| Crystal | Theory | Result |
|---|---|---|
| hexagonal La(0001)/hexagonal AlB2(0001) interface | r²SCAN+rVV10 | work of interfacial separation 3.67 J m⁻²; minimum distance across the interface d_min 2.57 angstrom; work function of La minus that of AlB2 -2.68 eV |
| monoclinic Ga2Se3(010)/cubic ZnSe(110) interface | r²SCAN+rVV10 | work of interfacial separation 0.997 J m⁻²; minimum distance across the interface d_min 2.42 angstrom; interfacial dipole -0.385 eV |